[RPBE//rev-vdW-DF2] TiSi2(111) surface reaction Si3H8* → SiH3SiHSiH3* + H* (C54 structure, Si-terminated slab, 5.9 at./nm² of preadsorbed I), slab area 1.36 × 10⁻¹⁴ cm² per cell (remark: the layer has a lower arrangement that the search missed; it binds differently on the clean surface; the clean surface's value is doubtful): energy of the transition state less that on the clean surface, both relative to the gas = 1.99 eV
[rev-vdW-DF2] the reaction Si3H8* → SiH3SiH2SiH2* + H* on Si-terminated Mo3Si(110) precovered with 7.4 Br per nm², 1.35 nm² cell (remark: this method missed its lab check on clean surfaces' barriers; the layer rearranges into a higher form than its reference, and a lower one may exist; only an estimate, as no saddle converged; it binds differently on the clean surface): energy of the transition state less that on the clean surface, both relative to the gas = 2.64 eV
[r2SCAN+rVV10//rev-vdW-DF2] H2O* → OH* + H* on ethylbenzene-precovered Mo(321) (1.2 molecules/nm²), 1.67 nm² cell, PhEt: ethylbenzene (remark: the same calculation in rev-vdW-DF2 missed its lab check on clean surfaces' barriers; the clean surface's cell may differ in width): energy of the transition state less that on the clean surface, both relative to the gas = 0.09 eV
[rev-vdW-DF2] reaction Ir(EtCp)(chd)* + O* → Ir(cyclo[CH2CHCHCHCHCH])(EtCp)* + OH* on Ir(211) precovered with 7.7 O per nm², 1.82 nm² cell, chd: 1,3-cyclohexadiene (remark: this method missed its lab check on clean surfaces' barriers; the clean surface's cell may differ in width; it binds differently on the clean surface): energy of the transition state less that on the clean surface, both relative to the gas = 3.50 eV
[r2SCAN+rVV10//rev-vdW-DF2] the reaction Rh(hfac)(CO)2* → Rh(CO)2* + hfac* on Rh(111) precovered with 11.4 Al per nm², 1.57 nm² cell, hfac: hexafluoroacetylacetonate (remark: the same calculation in rev-vdW-DF2 missed its lab check on clean surfaces' barriers; the layer has a lower arrangement that the search missed; the surface itself rearranges; the search may have missed a lower arrangement of the layer; the slab's lower magnetic state isn't used; it binds differently on the clean surface): energy of the transition state less that on the clean surface, both relative to the gas = -2.18 eV
[r2SCAN+rVV10//rev-vdW-DF2] the reaction Ru(cymene)(tmm)* + O* → Ru(cyclo[C(C(CH3)2)CHCHC(CH3)CHCH])(tmm)* + OH* on Ru(0001) precovered with 5.0 O per nm², 1.59 nm² cell, cymene: p-cymene, tmm: trimethylenemethane (remark: the same calculation in rev-vdW-DF2 missed its lab check on clean surfaces' barriers; the clean surface's cell may differ in width; the clean surface's value is doubtful): energy of the transition state less that on the clean surface, both relative to the gas = 1.23 eV
[r2SCAN+rVV10//rev-vdW-DF2] reaction Ni(CH2CHCH2)(Cp)* → Ni(CH2CHCH)(Cp)* + H* on Si-terminated NiSi2(111) precovered with 5.2 CH3 per nm², slab area 1.15 × 10⁻¹⁴ cm² per cell (remark: the same calculation in rev-vdW-DF2 missed its lab check on clean surfaces' barriers; it binds differently on the clean surface): energy of the transition state less that on the clean surface, both relative to the gas = 0.99 eV
[optB88-vdW//rev-vdW-DF2] reaction Mo((CH3)3CN)2(N(CH3)2)2* → Mo(CH3C(CH2)(CH3)N)((CH3)3CN)(N(CH3)2)2* + H* on Si-terminated tetragonal MoSi2(112) precovered with 3.6 I per nm², slab area 1.65 × 10⁻¹⁴ cm² per cell (remark: the same calculation in rev-vdW-DF2 missed its lab check on clean surfaces' barriers; the barrier may be too high, as the path starts above the reactants' lowest state; it binds differently on the clean surface): energy of the transition state less that on the clean surface, both relative to the gas = 0.49 eV